compound	symmetry	case	theory	CBM effective mass [m0]
Cd1 Ga4 Mg1 O8	F-43m	+2% uniaxial strain along [110], other dimensions held	AM05	0.23
Al1 La2 O6 Y1	P4/mmm	-	r²SCAN	0.68
ScGaO3	P63/mmc	-	GGA-PBEsol	0.37
Ge2 O6 Sn1 Ti1	P4mm	-	PBEsol+U	0.48